Simulation summary

Task: estimate the GGA-PBEsol result for the (100) facet of orthorhombic ScAlGe in No. 63 (5.9 Å thin film).
Answer: E$_{vac}$ − E$_F$ 3.95 eV